Calculated properties

| formula | space group | system | method | remark | result | experimental value |
|---|---|---|---|---|---|---|
| NbRu2Al | Fm-3m | neutral Ru-on-Al antisite, 32-atom cell | PBE | - | average displacement of first-nearest-neighbor atoms away from the defect site 0.037 Å; largest atomic shift in the host crystal 0.037 Å | - |
| ordered Ga$_{0.8}$Al$_{0.2}$P | No. 8 | neutral interstitial P (P$_\text{i}$), 30-atom cell | LDA | - | calculated largest eigenvalue gap in the neighborhood of the Fermi level 0.882 eV; calculated HOMO-LUMO energy gap ΔE$_{HL}$ 0.000 eV | - |
| ordered Hf$_{0.25}$Ti$_{0.75}$N | No. 166 | neutral Ti vacancy defect (v$_\text{Ti}$) (site 2 of 2), 32-atom cell, from the pure elements | PET-OMAD-S (machine-learned potential) | - | defect formation enthalpy ΔH$_f$ 3.75 eV | - |
| rhombohedral In2GaAlO6 | R-3, No. 148 | - | PBEsol | - | Debye temperature Θ$_D$ from the average sound velocity 545.5 K | - |
| marcasite-type RuAs2 | Pnnm | neutral O interstitial, 24-atom cell | PBEsol | - | largest atomic shift in the host crystal 0.277 Å | - |
| Co4GeSi3 | R3 | In substituting for Ge, 1 in 4 | r2SCAN | doubtful: it includes the strain energy of another functional's geometry | energy of substitution 1.49 eV | - |
| Mo$_2$AlKO$_8$(10$\bar{1}$0) slab | No. 164 | 4.9 Å film | PBE | - | calculated VBM–CBM gap 0.48 eV | - |
| Ga$_2$Tl$_2$SeTe$_2$S | No. 6 | - | HSE06 | - | calculated VBM–CBM gap 0.79 eV | - |
| In4Sb3As | P-43m | neutral In vacancy, 32-atom cell, from the pure elements | SevenNet-l3i5 (machine-learned potential) | - | defect formation enthalpy ΔH$_f$ 1.08 eV | - |
| W$_2$Zr$_2$C$_3$ | No. 160 | B substituting for C (B$_\text{C}$) (site 2 of 3), 1 in 12 | PBEsol | - | energy of substitution 0.09 eV | - |
| B2 CoAl | Pm-3m | (110) surface, 12.1 Å film | PBE | - | density of electronic states g(E) within roughly 0.2 eV on either side of the Fermi level 0.540 states/eV per atom | - |
| fcc Li(0 0 1) slab | - | 8.6 Å film | PBEsol | - | electron work function 3.12 eV | Li (phase not stated): work function = 2.9 eV (polycrystal, not well substantiated, field emission) |
| NiRuSi$_2$(0 0 1) slab | No. 4 | 13.7 Å film | PBEsol | - | electron work function 4.51 eV | - |
| ZrGeO$_4$ | No. 22 | As substituting for O (As$_\text{O}$) (3-fold site), under +1.5% of biaxial strain in the (110) plane (on the ordered crystal's own axes), 1 in 20 | HSE06@PBE | - | calculated HOMO-LUMO energy gap ΔE$_{HL}$ 1.793 eV; total spin magnetic moment of the cell 1 μB; largest single-site spin moment (m$_{max}$) 0.305 μB | - |
| Cd$_2$PCl | No. 160 | - | PBEsol | - | calculated HOMO-LUMO energy gap ΔE$_{HL}$ 0.000 eV | - |
| Cr$_2$CaO$_4$ | No. 141 | Pt substituting for Cr (Pt$_\text{Cr}$), 1 in 8 | LDA | - | total spin magnetic moment of the cell 20 μB; largest single-site spin moment (m$_{max}$) 2.822 μB | - |